{"formula": "cubic MnCuGe", "sg": "#216", "xc": "DFT-r2SCAN", "net spin moment [μB/atom]": 1.35}
{"formula": "trigonal Ni₈Pt", "sg": "#164", "xc": "DFT-r2SCAN", "net spin moment [μB/atom]": 0.70}